crystal, symmetry, method, remark, result
CuCrF6, #148, r2SCAN+U, -, highest magnetic moment on any atom 2.18 Bohr magnetons; saturation magnetisation μ_0M_s 0.13 T; energy advantage of parallel spin alignment over the best alternative arrangement -181 meV per magnetic atom
Gd3Pt4Se, P4/mmm, r2SCAN, -, highest magnetic moment on any atom 7.02 Bohr magnetons; saturation magnetisation μ_0M_s 0.49 T; unsigned degree of spin polarisation at EF 0.0 %; energy advantage of parallel spin alignment over the best alternative arrangement -3 meV per magnetic atom
VIBr, Pnma, r2SCAN, -, highest magnetic moment on any atom 2.61 Bohr magnetons; saturation magnetisation μ_0M_s 0.40 T; energy advantage of parallel spin alignment over the best alternative arrangement 2 meV per magnetic atom
Fe3SiO5, #12, r2SCAN+U, the magnetic order is undecided, highest magnetic moment on any atom 3.48 Bohr magnetons; saturation magnetisation μ_0M_s 0.00 T; energy advantage of parallel spin alignment over the best alternative arrangement -45 meV per magnetic atom
KLi2EuTe4, I4mm, r2SCAN+rVV10, the magnetic order is undecided, highest magnetic moment on any atom 6.82 Bohr magnetons; saturation magnetisation μ_0M_s 0.35 T; unsigned degree of spin polarisation at EF 83 %; energy advantage of parallel spin alignment over the best alternative arrangement 0.0 meV per magnetic atom
Fe3TiS4, #215, r2SCAN, -, highest magnetic moment on any atom 3.18 Bohr magnetons; saturation magnetisation μ_0M_s 0.71 T; energy advantage of parallel spin alignment over the best alternative arrangement 26.8 meV per magnetic atom
ReCoSi, #40, r2SCAN, -, highest magnetic moment on any atom 0.43 Bohr magnetons; saturation magnetisation μ_0M_s 0.14 T; unsigned degree of spin polarisation at EF 7 %; energy advantage of parallel spin alignment over the best alternative arrangement 6 meV per magnetic atom
RbGdPt6B2, #191, r2SCAN, -, highest magnetic moment on any atom 7.04 Bohr magnetons; saturation magnetisation μ_0M_s 0.00 T; unsigned degree of spin polarisation at EF 0.0 %; energy advantage of parallel spin alignment over the best alternative arrangement -1 meV per magnetic atom